With DFT-r2SCAN, we obtain for antimony on the vanadium site (Sb_V) in A15 IrV3 (1/24 substitution) a density of states within about 0.4 eV of the Fermi level of 0.745 states/eV per atom. With HSE12s, we obtain for GaGe4Ni2Sc4 (space group #12) a density of states within about 0.4 eV of the Fermi level of 0.298 states/eV per atom. Calculations on LaAg4Zn8 (space group C2/m) with HISS yield a density of states within about 0.4 eV of the Fermi level of 0.390 states/eV per atom. With r2SCAN+D3(BJ), we obtain for GaIn7S3Se5 (space group #6) a calculated smallest direct gap of 1.024 eV. Calculations on the (100) facet of O8U3 (space group #65) (10.4 Å thick) with DFT-PBEsol yield a mean distance to the nearest neighbour of 2.100 Å, a distance between the film's outermost nuclei of 9.309 Å and a shortest distance between two atoms of 2.062 Å. Calculations on GaN5Sc3Y (space group #44) with DFT-PBEsol yield a volume of 11.6 Å³ per atom. With PBEsol+DMFT, we obtain for TiV2WN2 (space group Imm2) a largest lasting moment of a d shell in the paramagnet of 0.248 μB, a largest instantaneous moment of a d shell of 1.828 μB and a mass enhancement of the quasiparticles of 1.264. With DFT-PBEsol, we obtain for a neutral magnesium-on-platinum antisite (MgPt) in HfMgPt2Sb2 (space group #43) (supercell size: 24 atoms) a calculated gap between filled and empty levels of 0.000 eV. Calculations on K2LiSb (space group Cmcm) with DFT-HSE06 yield a calculated band gap of 1.36 eV. Calculations on lutetium on the niobium site (LuNb) (12-fold site) in Nb5Se4 (space group #87) (1/15 substitution) with DFT-HSE06 yield a density of states within about 0.4 eV of the Fermi level of 0.439 states/eV per atom. With PET-OMat-S (machine-learned potential), we obtain for a neutral platinum-site vacancy (VPt) (5-fold site) in Ca2Ge4Pt3Zr (space group #115) (30-atom supercell, referenced to the pure elements) a defect formation energy of 1.75 eV. Calculations on a 2D sheet of NbSeTe (space group #160) (3 monolayers) with rVV10 yield a cleavage energy of 0.53 J/m². Calculations on the (10-10) facet of Fe2Si (space group #189) (5.6 Å thick) with PET-OMat-S (machine-learned potential) yield a surface energy of 2.18 J/m². Calculations on a 2D sheet of SbSnTe3 (space group #11) (number of layers: 1) with r2SCAN+rVV10 yield a work function of 4.96 eV. With optPBE-vdW, we obtain for mercury on the aluminum site (HgAl) in Al3Au7 (space group #186) (1/12 substitution) a density of states within about 0.4 eV of the Fermi level of 0.284 states/eV per atom. With DFT-r2SCAN, we obtain for hafnium on the yttrium site (HfY) in OSc6Y2 (space group #225) (1/8 substitution) a lattice constant a of 9.431 Å, a mean distance from the doped site to its 12 nearest neighbours of 3.247 Å and a change in volume per atom of -1.471 %. With DFT-r2SCAN, we obtain for BiCaHfO6Sr (space group #8) (remark: doubtful: the cell and its end members may not have kept one structure) an energy of mixing from Ca2HfBiO6 and Sr2HfBiO6 in the C2/m structure of 3.960 meV/atom. Calculations on the (001) surface of Ti2ZnO (space group Cmcm) (6.2 Å film) with DFT-r2SCAN yield a mean distance to the nearest neighbour of 2.162 Å, a distance between the film's outermost nuclei of 4.526 Å and a shortest distance between two atoms of 1.935 Å. Calculations on cadmium on the tin site (CdSn) in CoSn2Y6 (space group #157) (1/6 substitution) with HSE12s yield a density of states within about 0.4 eV of the Fermi level of 0.875 states/eV per atom. With DFT-r2SCAN, we obtain for the (100) facet of V8W (space group #139) (8.9 Å thick) a mean distance to the nearest neighbour of 2.518 Å, a distance between the film's outermost nuclei of 7.197 Å and a shortest distance between two atoms of 2.458 Å. With DFT-r2SCAN, we obtain for FNPd (space group #2) (remark: doubtful: it relaxed to a cell whose proportions differ from the given one's by over 8%) a density of states within about 0.4 eV of the Fermi level of 0.226 states/eV per atom. With DFT-r2SCAN, we obtain for SrRhZnIn (space group R3m) a lattice constant a of 4.410 Å and a lattice constant c of 17.34 Å. Calculations on Mn substituting for Ge in GeS2 (space group P42/nmc) (1 in 8) with r2SCAN+D3(BJ) yield a reflectance at 589 nm of 20.10 %, a refractive index at 589 nm of 2.612 and a refractive index at 193 nm of 2.026. With DFT-HSE06, we obtain for Sc5Al3N8 (space group P4mm) a calculated widest gap near the Fermi level of 1.285 eV and a calculated gap between filled and empty levels of 1.285 eV. With rSCAN, we obtain for boron on the silicon site (BSi) in HfO7Si2Sn (space group #5) (25% B-doped) a calculated widest gap near the Fermi level of 2.380 eV and a calculated gap between filled and empty levels of 0.000 eV. Calculations on nickel on the copper site (NiCu) in CuHf4Ir3 (space group #25) (1/4 substitution) with optB88-vdW yield a density of states within about 0.4 eV of the Fermi level of 0.620 states/eV per atom. Calculations on the (100) facet of CuGa2LaZn (space group #119) (8.5 Å thick) with DFT-PBEsol yield a work function of 3.69 eV. With DFT-PBEsol, we obtain for LaYSbO2 (space group I4mm) an energy of formation of -2.75 eV per atom. With vdW-DF, we obtain for La4ScY4 (space group #139) an energy of formation of 0.05 eV per atom. Calculations on zinc on the magnesium site (ZnMg) in Cu5Mg (space group #216) (1/4 substitution) with DFT-PBEsol yield a substitution energy of 0.69 eV. With DFT-r2SCAN, we obtain for a neutral Ga vacancy in CaAg3Ga2 (space group P6/mmm) (36-atom cell, from the pure elements) a defect formation energy of 0.71 eV. Calculations on a Rb substitutional on K (site 2 of 2) in K2PbHgCl6 (space group R3, rhombohedral) (sublattice concentration 1/6) with DFT-r2SCAN yield a lattice constant a of 7.560 Å, a lattice constant c of 18.76 Å, a mean distance from the doped site to its 6 nearest neighbours of 3.363 Å and a change in volume per atom of 0.586 %.